Simulation summary

At the Boltzmann transport at a constant relaxation time (r2SCAN's bands fitted to HSE06's, without spin-orbit coupling) level, Re$_5$TaTe$_8$ [P1, triclinic] (temperature: 600, bands: hse06, doping: 19) shows a Seebeck coefficient with 10¹⁹ holes per cm³ at 600 K from the bands alone of 441 μV/K, a conductivity mass with 10¹⁹ holes per cm³ at 600 K of 0.89 mₑ, a complexity factor with 10¹⁹ holes per cm³ at 600 K of 2.3, a peak power factor with holes at 600 K for 10 fs of 24.3 μW/(cm K²), a peak power factor with holes at 600 K for 10 fs along the best axis of 30.8 μW/(cm K²) and a ratio of the best axis's peak power factor with holes at 600 K to the worst axis's at that doping of 2.5. At the r²SCAN level, a (0001) slab of Al$_3$B$_{19}$N$_{16}$ [P-3m1, trigonal] shows a surface energy of 0.06 J/m². At the G₀W₀@r2SCAN (with r2SCAN's spin-orbit coupling added) level, Mo$_4$Y$_2$O$_{15}$ [P2$_1$/c, monoclinic] shows a theoretical least direct gap by G0W0 with spin-orbit coupling of 5.80 eV and a theoretical excess of the least direct gap over the band gap by G0W0 with spin-orbit coupling of 0.05 eV. According to r²SCAN, SnRhPa [P-62m, hexagonal] has a spin polarisation of the current, negative for the minority spin of 2 %, a lowest plasma frequency of any direction of 1.39 eV, a highest plasma frequency of any direction of 2.99 eV, a resistivity times mean free path of 27.4 10⁻¹⁶ Ω m², a resistivity times mean free path, along the best axis of 13.2 10⁻¹⁶ Ω m² and a resistivity times mean free path, along the worst axis of 59.3 10⁻¹⁶ Ω m². At the r²SCAN level, Cu$_2$LaBaO$_6$ [Fm-3m, cubic] shows a theoretical band gap of 0.00 eV. At the r²SCAN level, CuBO$_2$ [I-4m2, tetragonal] shows an electronic permittivity by r2SCAN of 5.99. According to HSE, CdAcPO [P4/nmm, tetragonal] (temperature: 300) has a lattice thermal conductivity in its best direction at 300 K by the Boltzmann equation in HSE06 of 8.74 W/(m K), a mean lattice thermal conductivity with one isotope of each element at 300 K by the Boltzmann equation in HSE06 of 6.73 W/(m K), a share of the heat-carrying phonons' scattering that is by four-phonon collisions at 300 K by the Boltzmann equation in HSE06 of 9.2 %, a free path beyond which half of the heat is carried at 300 K by the Boltzmann equation in HSE06 of 27.8 nm, a lattice thermal conductivity along a at 300 K by the Boltzmann equation in HSE06 of 8.74 W/(m K) and a lattice thermal conductivity along b at 300 K by the Boltzmann equation in HSE06 of 8.74 W/(m K). At the Meep, on r2SCAN level, VWP4 [Cm] shows a wire-grid extinction ratio at 365 nm of 48.9 dB and a wire-grid transmittance at 365 nm of 56 %. At the r²SCAN level, Nd$_2$LiO$_3$ [Immm, orthorhombic] shows a bulk modulus of 144 GPa. At the r2SCAN+rVV10 level, Zn$_2$Ir [I4/mmm, tetragonal] shows a shear modulus of 73 GPa and a Young's modulus of 193 GPa. At the r²SCAN level, stannite SnZnAg$_2$S$_4$ shows a bulk modulus of 62 GPa. At the r²SCAN level, the (010) surface of YBi15O24 [Pm] (remark: may be polar) shows a surface energy of 0.54 J/m².